lithium platinum hydride (Li2PtH6) [Fm-3m], (111) facet, 11.4 Å thin film by HISS -> calculated Eg^dir 5.066 eV